reaction Ru(CH2CHCHCH2)(PhEt)* → Ru(cyclo[C(CHCH3)CHCHCHCHCH])(CH2CHCHCH2)* + H* on Ru(10-11), PhEt: ethylbenzene
functional: RPBE//rev-vdW-DF2
remark: an adsorbate's ring lies on the surface, and has nearly left its metal
barrier height from the adsorbed reactant to the transition state: 0.88 eV